First-principles data

We ran rev-vdW-DF2 on CH₃Cl on the Al/Sc-terminated (111) surface of Al₃Sc and found that its change in zero-point energy upon adsorption is 0.02 eV, its net charge of the adsorbed species by Bader analysis is -0.08 e, its Δφ on adsorption at 1.16 nm² per adsorbate is -0.55 eV and its top harmonic vibrational frequency of the adsorbed species is 3084 1/cm.

We ran scalar-relativistic PBE0 on an isolated pair of neutral Pd and Ir atoms (lowest electronic state found, relative to the separate atoms) (remark: not checked against measurements; lacks spin-orbit coupling, which matters here) and found that its energy relative to the separated atoms at R = 1.1 Å is 155.4 eV, its energy relative to the separated atoms at R = 1.2 Å is 96.81 eV, its energy relative to the separated atoms at R = 1.3 Å is 60.46 eV, its energy relative to the separated atoms at R = 1.4 Å is 37.07 eV, its energy relative to the separated atoms at R = 1.5 Å is 22.24 eV and its energy relative to the separated atoms at R = 1.6 Å is 12.92 eV.

When the gas-phase dissociation ZrCpMe⁻ → ZrCp + CH3⁻ is calculated with ωB97M-V//ωB97X-D3(BJ) (remark: not checked against measurements; a ground state's spin is unsure), the energy change on dissociation at 0 K is 3.44 eV.

When the gas-phase dissociative electron attachment e⁻ + Pt(MeCp) → Pt + MeCp⁻ is calculated with ωB97M-V//ωB97X-D3(BJ) (remark: not checked against measurements; far from the other functionals; a ground state's spin is unsure), the thermodynamic threshold energy at 0 K is 0.73 eV.